Simulation summary

hybrid DFT (HSE06) run on cubic TiAsH (F-43m) finished: formation energy = -0.02 eV per atom
hybrid DFT (HSE06) run on monoclinic Li2MoOF5 (Cm) finished: formation energy = -2.77 eV per atom
hybrid DFT (HSE06) run on rhombohedral Cd4ZnSTe4 (R3m) (remark: doubtful: it includes the strain energy of another functional's geometry) finished: formation energy = -0.61 eV per atom
SevenNet-l3i5 (machine-learned potential) run on NiRhCu8 (P2/m) finished: formation energy = 0.01 eV per atom
DFT-PBEsol run on BaNi2Sn2O7 (I4/mmm) (remark: not the ground state) finished: formation energy = -1.52 eV per atom
DFT (LDA) run on tetragonal SrRu2GeP (I4mm) finished: formation energy = -0.76 eV per atom
r2SCAN+D3(BJ) run on Ti3ZnN2 (P63/mmc) finished: formation energy = -1.46 eV per atom
RPA@r2SCAN run on half-Heusler MgCuSb finished: formation energy = -0.37 eV per atom